Computed values

rev-vdW-DF2 run on antiparallel bilayer of H-WTe2 on H-MoTe2 in AbA CbC stacking, site order bottom to top, uppercase = anion, coherently strained layers (remark: not checked against measurements) finished: electrostatic potential offset between vacuum plateaus (top minus bottom) = 41.2 mV, interlayer shear phonon frequency with the layers treated as rigid = 9.0 cm-1, rigid-layer compressional mode frequency = 20.9 cm-1
rev-vdW-DF2 run on bilayer of H-MoSTe (S-Mo-Te from the bottom) on MoSe2 in AbA AbA stacking, site order bottom to top, uppercase = anion, coherently strained layers (remark: not checked against measurements) finished: electrostatic potential offset between vacuum plateaus (top minus bottom) = 1378.0 mV
rev-vdW-DF2 run on MoSSe/WSe2 heterobilayer with AbA CbC stacking (top layer S-Mo-Se from the bottom up), site order bottom to top, uppercase = anion, coherently strained layers (remark: not checked against measurements) finished: electrostatic potential offset between vacuum plateaus (top minus bottom) = 578.9 mV, interlayer shear phonon frequency with the layers treated as rigid = 13.9 cm-1, rigid-layer compressional mode frequency = 27.5 cm-1
optB86b-vdW run on ZrSe2 (top)/GaSe (bottom) bilayer with antiparallel orientation and AbbA AcB stacking, site order bottom to top, uppercase = anion, coherently strained layers (remark: not checked against measurements) finished: electrostatic potential offset between vacuum plateaus (top minus bottom) = -171.8 mV